## Ti3Mn3InSb (Amm2)
r²SCAN results
remark: doubtful
mean density of states in a window of roughly ±0.2 eV centred on EF: 0.734 states/eV per atom
spin polarization P close to the Fermi level: 1.39 %
highest spin moment of any atom: 3.299 Bohr magnetons